Computed values

Calculations on neutral antisite Ti on the Mo sublattice (next to 7 Nb and 1 Ti) in orthorhombic Mo6Nb5Ti [Immm, no. 71] (24-atom cell, from the pure elements) with r²SCAN+SOC (remark: doubtful: it includes the strain energy of another functional's geometry) yield a defect formation energy of 0.16 eV.
Calculations on the (11-20) surface of CaCoNi2Ga4 [R-3m] (10.0 Å film) with r²SCAN+rVV10 yield a DOS near E_F (about ±0.2 eV) of 0.729 states/eV per atom.
Calculations on the monoclinic Ir2La5Zn5 (100) surface [C2/m, no. 12] (11.5 Å film) with r²SCAN yield a DOS near E_F (about ±0.2 eV) of 0.844 states/eV per atom.
Calculations on Zr4C2SbS [P-6m2] with GGA-PBEsol yield a DOS near E_F (about ±0.4 eV) of 0.370 states/eV per atom.
With vdW-DF2, we obtain for a neutral Sr vacancy defect in tetragonal Mg8SrZn4 [I4/mmm, no. 139] (52-atom cell) a DOS near E_F (about ±0.4 eV) of 0.419 states/eV per atom.
Calculations on monoclinic Ag8P2Sb [C2/m, no. 12] with MVS yield a computed E_g of 0.00 eV.
Calculations on an Ag atom occupying a Ti lattice site in tetragonal Al2Co4NbTi [P-4m2, no. 115] (1 in 4) with GGA-PBEsol yield a DOS near E_F (about ±0.4 eV) of 0.776 states/eV per atom.
Calculations on a neutral Si vacancy (next to 2 Si and 2 Sn) in SnSi2Ge3 [Pmm2] (24-atom cell, from the pure elements) with r²SCAN+SOC yield a defect formation energy of 2.40 eV.
With r²SCAN, we obtain for monoclinic Ca5Se6Sr [C2/m, no. 12] a cell volume per atom of 26.9 Å^3/atom.
Calculations on a vanadium atom occupying a Nb lattice site in foordite Nb2O6Sn (1 in 8) with HSE yield a substitution energy of 1.79 eV.
Calculations on the hexagonal AlB2 (10-11) surface [P6/mmm, no. 191] (14.2 Å film) with HSE yield a DOS near E_F (about ±0.2 eV) of 0.072 states/eV per atom.
With GGA-PBEsol, we obtain for triclinic BaBiCl5ILi [P1, no. 1] a transverse elastic wave velocity in the polycrystal of 1.426 km/s and a Debye temperature from elastic constants of 152.4 K.
With HLE16, we obtain for the (010) surface of Cd3ZnS3Se [Cm] (6.1 Å film) a computed E_g of 3.10 eV.
Calculations on a neutral Ge-on-Ti antisite (next to 3 Ge, 3 Si and 2 Ti) in Ti10Ge3Si3 [Amm2] (32-atom cell, from the pure elements) with r²SCAN yield a defect formation energy of 2.39 eV.
Calculations on triclinic Cs4IrOS3 [P1, no. 1] with GGA-PBEsol (remark: not the ground state) yield a ⟨d_NN⟩ for S of 2.313 angstrom.
With HISS, we obtain for cubic AgAuMg2 [Fm-3m, no. 225] a DOS near E_F (about ±0.2 eV) of 0.231 states/eV per atom and an average electron speed at the Fermi level of 14.89 10⁵ m/s.
Calculations on Ag substituting for Cd in CsKCd2Sb2 [P-3m1] (1 in 8) with GGA-PBEsol yield a computed HOMO-LUMO gap of 0.000 eV.
Calculations on the tetragonal BaGaIr2Sn (100) surface [P4/nmm, no. 129] (8.9 Å film) with WC yield a computed E_g of 0.00 eV.
Calculations on the orthorhombic ordered Cd0.5Zn0.5O (010) surface [Cmc21, no. 36] (12.6 Å film) with HSE12 yield a conduction band minimum below the vacuum level of 4.61 eV.
Calculations on a 2D sheet of trigonal CSeTa2Te [P3m1, no. 156] (1 layer) with r²SCAN+D3(BJ) yield a cleavage energy of 0.56 J m⁻².
With GGA-PBEsol, we obtain for the (11-20) surface of LaPbSbO6 [P312] (10.9 Å film) a conduction band minimum below the vacuum level of 5.18 eV.
With PET-OMAD-S (machine-learned potential), we obtain for monoclinic AuSb2Sn4 [C2/m, no. 12] an arithmetic mean of the Voigt and Reuss shear moduli of 12.54 GPa, a VRH Young's modulus of 33.93 GPa, a Poisson's ratio ν_H in the Hill approximation of 0.353, a longitudinal sound velocity v_l (polycrystalline) of 2.666 km/s, a transverse elastic wave velocity in the polycrystal of 1.270 km/s and a Debye temperature from elastic constants of 140.2 K.
With HSEsol, we obtain for the (101) surface of AuGaSe2 [P42/m] (4.4 Å film) a computed direct gap E_g,dir of 3.004 eV.
With LDA, we obtain for an Al atom occupying a Zn lattice site (site 1 of 2) in tetragonal LaMg8Zn4 [I4/mmm, no. 139] (1 in 16) (remark: doubtful: it includes the strain energy of another functional's geometry) a substitution energy of 0.06 eV.
With PBEsol+DMFT, we obtain for a Ni atom occupying a Mg lattice site in MgO3Si post-perovskite (1 in 10) a largest persistent d-electron local moment in the paramagnet of 1.873 Bohr magnetons and a largest instantaneous d-electron local moment of 1.906 Bohr magnetons.
Calculations on tetragonal CrO6Sc2 [I-42m, no. 121] with evGW0@PBEsol yield an energy at which optical absorption first reaches 10 per micrometre of 4.889 eV, a reflectance at 589 nm of 14.00 %, a n(589 nm) of 2.196, a k at 589 nm of 0.000, a n(193 nm) of 2.463 and a k at 193 nm of 0.931.
With PET-OMat-S (machine-learned potential), we obtain for the tetragonal In3Zn2 (100) surface [P4/mbm, no. 127] (10.8 Å film) a surface energy of 0.37 J m⁻².
Calculations on orthorhombic As2Sc3 [Pnma, no. 62] with r²SCAN+D3(BJ) (remark: doubtful: it includes the strain energy of another functional's geometry) yield an E_f of -1.38 eV atom⁻¹.
With MACE-MPA-0 (machine-learned potential), we obtain for cubic NiTi2 [Fd-3m, no. 227] an E_f of -0.28 eV atom⁻¹. Experimentally, NiTi2 (Fd-3m) has a formation enthalpy of -80.4 kJ/mol (298 K).
Calculations on MnZn2WO6 [R3] with WC (remark: not the ground state) yield a largest local magnetic moment (spin contribution) of 4.461 Bohr magnetons.
With MS0, we obtain for the tetragonal ordered In0.8Ga0.2As (100) surface [I-4, no. 82] (19.0 Å film) a conduction band minimum below the vacuum level of 3.81 eV.
Calculations on hexagonal TaTi5 [P-62m, no. 189] with GGA-PBEsol yield a cell volume per atom of 16.9 Å^3/atom.